Simulation summary

compound	case	method	remark	net Rh growth per cycle at 200 °C [atoms/nm²]
plasma-free ALD of Rh metal on Rh(111) by successive pulses of RhH(PF3)4, HI and H2	doses: 10 Pa for 2 s then 100 Pa for 10 s then 100 Pa for 10 s, with 5 s purges	a mean-field microkinetic model on r²SCAN+rVV10//rev-vdW-DF2 (worse than guessing on published processes)	this model missed its lab check; the slab's lower magnetic state isn't used; unlimited, CVD-like growth from an endless supply of gas, with solid Rh2P favoured; the precursor alone deposits more if its residues can form a compound	1.4